CeCoGa (space group C2/m), (100) surface, ending in Ga over Ce / DFT-r2SCAN / tensile surface stress averaged over directions 2.1 N/m
(102)-oriented TeF₄ surface (space group P2₁2₁2₁), F-terminated, with 2 F, F and Te₂F₃ beneath / r2SCAN+rVV10 / filled surface states above valence top 0.14 eV / tensile surface stress averaged over directions 0.0 N/m
HfZrMnIr (space group F4̄3m), neutral v_Mn center, Mn-rich growth conditions / DFT-r2SCAN / formation energy 0.02 eV
(001)-oriented YScNi₂Al surface (space group Imm2), terminated by a half layer of Sc, with Y beneath and, on the other side, terminated by a half layer of Sc, with Ni₂Al beneath / DFT-r2SCAN / mean surface energy 1.48 J/m² / mean tensile surface stress averaged over directions 1.4 N/m
C₂H₅LiO₂ (space group Pbca) / r2SCAN+rVV10 / exfoliation energy 11.3 meV/Å² / exfoliation energy 11 meV/atom / layer ionisation energy 5.39 eV / layer electron affinity 0.36 eV
(101̄1)-oriented KCrO₂ surface (space group R3̄m), terminated by a half layer of K, with O beneath / r2SCAN+U (remark: The ionisation energy lies outside the usual range, so it may be wrong) / surface energy 0.88 J/m²
ordered In₀.₅Al₀.₅N (space group Pna2₁), Mg_Al center / r2SCAN with HSE06 band edges (remark: further charges may be stable) / zero phonon line (electron capture at charge 0) 2.06 eV
ZnInGaO₄ (space group R3m), Liᵢ center / DFT-HSE06 / transition level above valence band (+1/0) 3.01 eV / transition level below conduction band (+1/0) 0.03 eV
K₂CuAs (space group Cmcm), Cu vacancy hopping, ion charge: 1, path: the easiest that leads in all three directions / r2SCAN+rVV10 on a learned potential's paths / migration barrier in all three directions 2.76 eV
Ti₂Rh₂SbAs (space group Pm), P_As center, at (0.25, 0, 0.24) on Wyckoff site 1a, growth optimized to form this defect / r2SCAN with HSE06 band edges / formation energy with Fermi level in mid gap 0.58 eV
Bi₃SbO₇ (space group P1̄), Si_Sb center, Wyckoff position 1b at (0, 0, 0.5), most favourable chemical potential limit for the defect / r2SCAN with HSE06 band edges (remark: further charges may be stable) / formation energy with Fermi level at valence band top (charge +1) 2.39 eV / formation energy with Fermi level at valence band top (charge 0) 3.01 eV / formation energy with Fermi level at valence band top (charge -1) 3.66 eV
Sr2TaN3 (space group Cmc21), C on N's site, site 4a at 0 0.39 0.13 / r2SCAN with HSE06 band edges / unpaired electrons (charge +1) 0.00 / unpaired electrons (charge 0) 1 / unpaired electrons (charge -1) 0.00
(001)-oriented AgMnPO₄ surface (space group P1̄), O-terminated, with P beneath / r2SCAN+U / tensile surface stress averaged over directions 0.9 N/m
cadmoselite (CdSe), Se_Cd center / DFT-HSE06 / transition level above valence band (+2/+1) 0.21 eV / transition level below conduction band (+2/+1) 1.37 eV / transition level above valence band (+1/0) 0.44 eV / transition level below conduction band (+1/0) 1.14 eV
chalcopyrite-type ZnGeP₂, v_Ge center / r2SCAN with HSE06 band edges (remark: further charges may be stable) / transition level above valence band (+2/+1) 0.23 eV / transition level below conduction band (+2/+1) 1.66 eV / transition level above valence band (+1/0) 0.34 eV / transition level below conduction band (+1/0) 1.55 eV / transition level above valence band (0/-3) 1.66 eV / transition level below conduction band (0/-3) 0.23 eV
BaTiSi₃O₉ (space group P6̄c2), neutral v_Ba center, Ba-rich growth conditions / DFT-r2SCAN / formation energy 11.37 eV